Calculations on one Mg atom on free-standing pristine monolayer GaS (at the transition state for passing through) with r²SCAN+rVV10 (remark: the highest hop lies on one face, not in the crossing) yield a distance from the sheet's mid-plane of 3.05 Å.

Calculations on the dissociation of adsorbed Al(CH₃)₃ into adsorbed Al(CH₃)₂ and CH₃ on Al-terminated Al₃Ti(110) with 17.9 preadsorbed Ti atoms per nm² (simulation cell of 1.4 nm² in the surface plane) with rev-vdW-DF2 (remark: this method missed its lab check on clean surfaces' barriers; the surface itself rearranges; the program warned about an electronic state; an adsorbed state may be short-lived; it may split as it lands; no saddle was found on the path) yield an energy of the proposed path's top above the adsorbed reactant of 0.08 eV.